Calculated properties

formula; symmetry; case; method; density of states within about 0.4 eV of the Fermi level [states/eV per atom]
Pd2AgSn; Fm-3m, no. 225; Ni(Pd) defect, 12.5% Ni substitution; hybrid DFT (HSE06); 0.324